{"formula": "MgO", "sg": "Fm-3m", "case": "Re on Mg's site, charge +2, 3 unpaired electrons, no free-carrier scattering, 1e20 defects/cm³, 300 K, relaxation-time approximation", "xc": "r2SCAN + T-matrix and Boltzmann transport", "remark": "this method missed its lab check on dopants that give free carriers; the defect's scattering is probably a little low; leaves out scattering by the defect's spin or reorientation", "frequency below which phonons carry 50% of the heat [THz]": 6.9, "phonon mean free path (MFP) at which cumulative κ reaches 50% of the total [nm]": 20}
{"formula": "AlN(0001)-(2×2):H with N adatoms", "case": "reaction CH3(g) + H* → CH4(g) (abstraction by a radical) at a surface N adatom, in-plane supercell area 1.00 nm²", "xc": "ωB97M-V//r2SCAN+rVV10", "remark": "r2SCAN+rVV10 missed its lab check on barriers; a higher saddle may lie on the way; the barrier may be largely the molecule's release from another site", "E_TS relative to separated reactants [eV]": 0.68, "E_a,rev (from adsorbed products) [eV]": 0.31}
{"formula": "gas-phase reaction Ir(OH)3F3 + H2O → Ir(OH)4F2 + HF", "xc": "PW6B95-D3(BJ)//ωB97X-D3(BJ)", "remark": "the same calculation in ωB97M-V missed its lab check on activation energies; strong spin-orbit coupling is left out", "activation enthalpy ΔH‡ at 298 K (quartet pathway, relative to isolated reactants) [kJ/mol]": 140.7}
{"formula": "amorphous multicomponent oxide with In, Ga and Zn cations in a mole ratio of 1:4:1", "case": "O atom (bonded to 1 In and 2 Ga at 1.86 to 2.18 Å), melt-quench model no. 3, without defects", "xc": "HSE06 on r2SCAN geometries", "remark": "such values missed their lab check; a learned potential made the glass", "¹⁷O quadrupole coupling constant (C_Q) [MHz]": 4.80}
{"formula": "amorphous multicomponent oxide with In, Ga and Zn cations in a mole ratio of 1:1:2", "case": "O atom (neighbours Zn at 1.87 Å (which has 3 O), Zn at 1.96 Å (4 O), Zn at 1.97 Å (5 O), In at 2.26 Å (5 O); 2.96 Å from the defect) at an O vacancy (charge +2; the missing O was bonded to 1 Ga and 2 Zn; nearest metals Zn at 2.4 Å, Zn at 2.5 Å, Ga at 3.0 Å, Zn at 3.1 Å and Ga at 3.3 Å)", "xc": "HSE06 ΔSCF on r2SCAN geometries", "remark": "not checked against measurements; a learned potential made the glass; without the cell's charged background, about 0.2 eV higher per unit of positive charge", "O 1s XPS binding energy shift vs. the mean over O atoms in the defect-free film [eV]": 0.52}
{"formula": "H at an interstitial site in low-density amorphous InGaZnO4, ρ = 4.75 g cm⁻³", "xc": "HISS", "remark": "a learned potential made the glass; not checked against measurements; in r2SCAN it would probably ionise first at some sites; a larger cell would probably lower r2SCAN's barrier at some sites", "site-to-site standard deviation of the minimum single-hop barrier from metal-bound H to a hydroxyl, q = -1 [eV]": 0.41}
{"formula": "borophosphosilicate glass with three B and two P to 14 Si (modelled as Si28B6P4O75)", "case": "reaction Si-O + HBr → Si-Br + H-O of one molecule with one Si-O bond, at one 1.62 Å bond picked as typical, with the attacked Si bonded to 4 O, and the leaving O to 2 Si at an angle of 142° to the bond, in the product", "xc": "r2SCAN+rVV10", "remark": "the glass is a bond-switching model; the attacked bond doesn't fully break", "interatomic distance from the attacked Si center to the leaving-group O [Å]": 1.82, "distance between the attacked Si and the Br of the molecule [Å]": 2.38, "separation of the migrating hydrogen from the molecule-derived bromine [Å]": 3.09, "distance between the leaving O and the transferred H [Å]": 1.03}
{"formula": "normal Al-O bond near the interface of a-Al2O3 on a WSe2 monolayer", "case": "1.8 Å into the amorphous Al2O3 from interface 1, total charge 0, reaction: among the atoms of Al-O + HF, a step that breaks Al-O and O-H and forms Al-F and O-H", "xc": "r2SCAN+rVV10", "remark": "one path at one site in one model; a more direct path may be much lower; may include a change elsewhere in the stack; the top is that of the reactants' approach, before the bond breaks; not checked against measurements", "transition-state energy relative to the isolated neutral site and gas-phase HF [eV]": -0.82}